Computed values

Langmuir–Hinshelwood step Al(CH<sub>3</sub>)(a) + H(a) → Al(a) + CH<sub>4</sub>(a) on the (110) face of Mo; harmonic transition-state theory on optB88-vdW//rev-vdW-DF2 (remark: the same calculation in rev-vdW-DF2 missed its lab check on barriers; only an estimate, as no saddle converged); log10 of the forward rate constant in s⁻¹ (200 °C, per site at unit coverages): -3.7; log10 of the forward rate constant in s⁻¹ (300 °C, per site at unit coverages): -1.2; log10 of the forward rate constant in s⁻¹ (400 °C, per site at unit coverages): 0.6; log10 of the backward rate constant in s⁻¹ (300 °C, per site at unit coverages): 3.6